Measurements on LiAl (Fd-3m) find a = 6.37 Å (δ, cubic). PBEsol gives beta-LiAl (space group Fd-3m) (remark: doubtful) an avg. NN distance r_NN of 2.737 Å, a length of lattice vector a of 6.321 Å and an average of the 8 shortest interatomic distances from the Al site of 2.737 Å. PBE predicts that LaAgZn (space group P-6m2) (+2% uniaxial strain along [11-20], other dimensions held) has an avg. NN distance r_NN of 2.928 Å, a shortest La–X distance (X in the first shell) of 3.297 Å and a maximum first-shell bond length around lanthanum of 3.682 Å. PBEsol gives a nanosheet of HgGeCl6 an avg. NN distance r_NN of 2.356 Å, a distance between the outermost atomic planes of 2.737 Å, a length of lattice vector a of 6.423 Å and an average of the 6 shortest interatomic distances from the Hg site of 2.662 Å. PBE predicts that ordered In1.5Al0.5O3 (space group R3) (-2.4% uniaxial strain along [0001], other dimensions held) has an avg. NN distance r_NN of 2.003 Å, a shortest Al–X distance (X in the first shell) of 1.925 Å and a maximum first-shell bond length around aluminum of 1.989 Å.